Calculated properties

ZrRuAs (space group P-62m) by r2SCAN+rVV10 → rigidity modulus 90 GPa, elastic modulus 236 GPa